## manganese monochloride (MnCl) in Pm-3m
r2SCANh results
net spin moment: 0.00 Bohr magnetons per atom